formula, symmetry, system, method, remark, magnetic moment [μB per atom]
Fr2I5MoO, "I4mm, tetragonal", "uniaxially strained by -4.5% along [110], zero transverse strain", PBEsol+U, not the ground state, 0.11
NiPd4, "I4/mmm, tetragonal", -2% axial strain in the [110] direction, PBEsol, -, 0.41
Ge2NbTiY2, "P-4m2, tetragonal", -, LAK, -, 0.00
Ti2NiGa, P4/mmm, on the lattice of Sc2NiGa, HSE06, -, 0.68
O, P42/mnm, at 4.5 GPa, HSE06+D3, -, 1.00
alpha-AuF6O2, -, under 1 GPa, vdW-DF-C09, -, 0.11
Ni2Pt7, "P-31m, trigonal", under 2.5 GPa, PBEsol+SOC, -, 0.31
Br6HOs, "C2/m, monoclinic", under 4 GPa, TASK, -, 0.00